{"compound": "Hf2Ti2CN3", "space_group": "No. 25", "method": "GGA-PBE", "electronic DOS in a window of about ±0.2 eV centered on the Fermi energy [states/eV per atom]": 0.373}